Calculated properties

At the PBE level, tetragonal Ba1 Cu2 S2 (space group I4/mmm, #139) (biaxially strained by -3% in the (001) plane) shows an elastic strain energy of 14.03 meV atom⁻¹ and a mean in-plane stress σ_∥ (positive = tensile) of -3.970 GPa.

According to rVV10, antifluorite Na₂S (space group Fm3̄m, #225) (biaxially strained by +2% in the (001) plane) has an elastic strain energy of 2.847 meV atom⁻¹ and a mean in-plane stress σ_∥ (positive = tensile) of 1.203 GPa.

At the PET-OMat-S (machine-learned potential) level, trigonal Li2 N2 Zr1 (space group P3̄m1, #164) (+2% [112̄0] uniaxial strain) shows an elastic strain energy of 3.970 meV atom⁻¹ and a uniaxial stress σ (positive in tension) of 6.118 GPa.

According to LDA, trigonal C2 Si1 Ti1 (space group P3m1, #156) (uniaxially strained by +2.25% along [112̄0], zero transverse strain) has an elastic strain energy of 6.194 meV atom⁻¹ and a uniaxial stress σ (positive in tension) of 7.604 GPa.

According to MACE-MPA-0 (machine-learned potential), rock-salt SrSe (space group Fm-3m) (-2.4% uniaxial strain along [110], other dimensions held) has an elastic strain energy of 4.672 meV atom⁻¹ and a uniaxial stress σ (positive in tension) of -2.042 GPa.

According to PBE, GeSi3 (space group P-4m2) (+1.2% biaxial strain in the (110) plane) has an elastic strain energy of 2.878 meV atom⁻¹ and a mean in-plane stress σ_∥ (positive = tensile) of 1.792 GPa.

At the PBE level, delta-HAlO₂ (space group Pmn2₁, #31) (biaxially strained by +3% in the (001) plane) shows an elastic strain energy of 14.35 meV atom⁻¹ and a mean in-plane stress σ_∥ (positive = tensile) of 9.865 GPa.

At the PET-OMat-S (machine-learned potential) level, zinc-blende AlP (space group F-43m) (+2.4% uniaxial strain along [001]) shows an elastic strain energy of 3.438 meV atom⁻¹ and a uniaxial stress σ (positive in tension) of 2.216 GPa.

According to LDA, zinc-blende BAs ((110) biaxial strain, ε_∥ = +2.4%, ε_⊥ = 0) has an elastic strain energy of 17.29 meV atom⁻¹ and a mean in-plane stress σ_∥ (positive = tensile) of 8.289 GPa.

According to PET-MAD-S 1.6 (machine-learned potential), rock-salt ScS (space group Fm-3m) (+2.4% uniaxial strain along [001], other dimensions held) has an elastic strain energy of 6.952 meV atom⁻¹ and a uniaxial stress σ (positive in tension) of 5.024 GPa.

At the BLYP level, hexagonal Ge1 Si1 (space group P6̄m2, #187) (biaxially strained by -1.2% in the (101̄0) plane) shows an elastic strain energy of 3.300 meV atom⁻¹ and a mean in-plane stress σ_∥ (positive = tensile) of -1.982 GPa.

At the PBEsol level, InAlSb2 (space group P-4m2) (-2.25% biaxial strain in the (001) plane) shows an elastic strain energy of 7.286 meV atom⁻¹ and a mean in-plane stress σ_∥ (positive = tensile) of -1.668 GPa.

At the PET-OMAD-S+D3(BJ) (machine-learned potential) level, ScAlN2 (space group R-3m) (+3.38% shear strain between [0001] and [11-20]) shows an elastic strain energy of 4.943 meV atom⁻¹ and a shear stress τ of 4.980 GPa.

According to PET-OMAD-S+D3(BJ) (machine-learned potential), trigonal Ba1 Mg2 Sb2 (space group P3̄m1, #164) ((0001) biaxial strain, ε_∥ = +1.6%, ε_⊥ = 0) has an elastic strain energy of 4.693 meV atom⁻¹ and a mean in-plane stress σ_∥ (positive = tensile) of 1.499 GPa.

At the PET-MAD-S 1.6 (machine-learned potential) level, trigonal Al2 As1 Ga1 P2 (space group P3m1, #156) (biaxially strained by +3% in the (0001) plane) shows an elastic strain energy of 19.30 meV atom⁻¹ and a mean in-plane stress σ_∥ (positive = tensile) of 4.655 GPa.

According to LDA, CdCl2-type CdBr₂ (space group R3̄m, #166) (uniaxially strained by +4.5% along [112̄0], zero transverse strain) has an elastic strain energy of 8.181 meV atom⁻¹ and a uniaxial stress σ (positive in tension) of 2.176 GPa.

At the GFN1-xTB (tight binding) level, rock-salt PbSe (space group Fm-3m) (-3% uniaxial strain along [001], other dimensions held) shows an elastic strain energy of 23.13 meV atom⁻¹ and a uniaxial stress σ (positive in tension) of -10.01 GPa.

At the PW91 level, zinc-blende ZnS (space group F4̄3m, #216) (-1.6% [111] uniaxial strain) shows an elastic strain energy of 2.048 meV atom⁻¹ and a uniaxial stress σ (positive in tension) of -1.837 GPa.

At the PBE level, rock-salt CaO (space group Fm3̄m, #225) (uniaxially strained by +3% along [001], zero transverse strain) shows an elastic strain energy of 7.041 meV atom⁻¹ and a uniaxial stress σ (positive in tension) of 4.911 GPa.

According to PBE+D3(BJ), fluorite-type SrCl₂ (biaxially strained by +3% in the (001) plane) has an elastic strain energy of 12.00 meV atom⁻¹ and a mean in-plane stress σ_∥ (positive = tensile) of 2.199 GPa.

At the PBEsol level, hcp Zn (space group P63/mmc) (-1.2% biaxial strain in the (0001) plane) (remark: doubtful) shows an elastic strain energy of 3.467 meV atom⁻¹.

At the PET-OMAD-S+D3(BJ) (machine-learned potential) level, 6H-SiC (biaxially strained by +1.6% in the (112̄0) plane) shows an elastic strain energy of 8.502 meV atom⁻¹ and a mean in-plane stress σ_∥ (positive = tensile) of 8.195 GPa.

According to WC, alpha-quartz SiO₂ (space group P3₁21, #152) (biaxially strained by +1% in the (0001) plane) has an elastic strain energy of 0.524 meV atom⁻¹ and a mean in-plane stress σ_∥ (positive = tensile) of 0.811 GPa.

According to MEAM (force field), Pd (space group Fm-3m) (-2% biaxial strain in the (001) plane) has an elastic strain energy of 6.125 meV atom⁻¹ and a mean in-plane stress σ_∥ (positive = tensile) of -3.533 GPa.

At the PBEsol level, tetragonal Al1 B3 N4 (space group P4̄m2, #115) ((100) biaxial strain, ε_∥ = -2.25%, ε_⊥ = 0) shows an elastic strain energy of 20.07 meV atom⁻¹ and a mean in-plane stress σ_∥ (positive = tensile) of -21.49 GPa.

At the PET-MAD-S 1.6 (machine-learned potential) level, rock-salt SrS (space group Fm-3m) (+3.6% biaxial strain in the (001) plane) shows an elastic strain energy of 25.95 meV atom⁻¹ and a mean in-plane stress σ_∥ (positive = tensile) of 3.811 GPa.

At the bond-order (force field) level, cubic CdTe (biaxially strained by -0.5% in the (001) plane) shows an elastic strain energy of 0.257 meV atom⁻¹ and a mean in-plane stress σ_∥ (positive = tensile) of -0.243 GPa.

According to TPSS, trigonal Be2 Mg1 N2 (space group P3̄m1, #164) (-0.5% [0001] uniaxial strain) has an elastic strain energy of 0.257 meV atom⁻¹ and a uniaxial stress σ (positive in tension) of -1.945 GPa.

At the LDA level, marcasite FeS₂ (+1.5% [001] uniaxial strain) shows an elastic strain energy of 2.750 meV atom⁻¹ and a uniaxial stress σ (positive in tension) of 4.514 GPa.

At the MEAM (force field) level, rock-salt NbC (space group Fm3̄m, #225) (biaxially strained by +0.8% in the (001) plane) shows an elastic strain energy of 2.676 meV atom⁻¹ and a mean in-plane stress σ_∥ (positive = tensile) of 4.446 GPa.

At the EAM (force field) level, face-centered cubic Al (biaxially strained by +1.6% in the (111) plane) shows an elastic strain energy of 3.310 meV atom⁻¹ and a mean in-plane stress σ_∥ (positive = tensile) of 2.011 GPa.

At the PET-MAD-S 1.6 (machine-learned potential) level, hexagonal La2O3 (space group P-3m1) (-3.6% uniaxial strain along [0001], other dimensions held) shows an elastic strain energy of 8.083 meV atom⁻¹ and a uniaxial stress σ (positive in tension) of -4.750 GPa.